Calculated properties

Task: estimate the HISS result for an O vacancy in the near-interface region of amorphous Al₂O₃ on (001)-oriented bixbyite In₂O₃ (0.1 Å into the bixbyite In2O3 from interface 2, at a site bonded to 1 Al + 2 In) (remark: one site in one model; shallow levels aren't counted).
Answer: ground-state defect charge q for εF at the valence-band maximum of In₂O₃ (bixbyite) 2 e and energetically favored defect charge for a Fermi energy at the bottom of the bixbyite In₂O₃ conduction band 0.00 e